low-cristobalite SiO2(101) carrying 4.9 single (Q³) SiOH groups per 100 Å², reaction O-H* + Sn(OMe)4 → O-Sn(OMe)3* + MeOH (first ligand exchange), computational cell spanning 1.63 nm^2 by transition-state theory on rev-vdW-DF2//r²SCAN+rVV10 (remark: r2SCAN+rVV10 missed its lab check on barriers; the products lie above the transition state) => log10 of the first-order rate constant in s⁻¹ for barrier crossing from the adsorbed state at 100 °C 8.7, log10 of the first-order rate constant in s⁻¹ for barrier crossing from the adsorbed state at 200 °C 9.5, log10 of the first-order rate constant in s⁻¹ for barrier crossing from the adsorbed state at 300 °C 10.0, log10 of the first-order rate constant in s⁻¹ for barrier crossing from the adsorbed state at 400 °C 10.3